DFT results

CF3C(O)2CHC(O)CF2O* → CF2C(O)CHC(CF3)(O)O* + O* on Cu(111) | optB88-vdW//rev-vdW-DF2 (remark: the same calculation in rev-vdW-DF2 missed its lab check) | transition-state energy relative to the adsorbed reactant 1.55 eV
hafnium silicate (I41/amd, tetragonal), Si_{Hf}-V_{O} pair, charge +2, Cs symmetry, local vibrational mode: the 3rd highest of 5, mostly of atoms other than the defect's Si, in a phonon gap | RPBE at r2SCAN's lattice (remark: its lab check passed, but had no case like this) | harmonic wavenumber for a supercell of 96 lattice sites 788 cm^-1